First-principles data

LaOs2Si2 in I4/mmm, on the lattice of TbOs2Si2; LDA+U+SOC; theoretical band-gap energy 0.00 eV
Cd3SnSe4 in I-42m, ε_[100] = -2%, uniaxial; HSE06; theoretical direct band gap 2.144 eV; ΔE vs. the undeformed cell 0.700 meV atom⁻¹; uniaxial stress σ (positive in tension) -0.350 GPa
Cd2Zn2S3Te in R3m, -2% biaxial strain in the (0001) plane; SG4 (remark: without LO-TO splitting); top zone-centre optical mode 332 1/cm
Ca2Mg4SSe5 in P-1; LDA (remark: doubtful); me* 0.36 m₀